First-principles data

Compound, Space group, Case, Method, Remark, Mean bond length at the Sr site for 10-fold coordination [angstrom], Mean bond length at the Ba site for 10-fold coordination [angstrom]
barium strontium oxide BaSrO₈, P2/m, 2:2 superlattice, PBEsol, "doubtful: the cells may differ in a second way, such as a distortion that only some of them made, so their differences needn't come from the stated change", 2.632, 2.751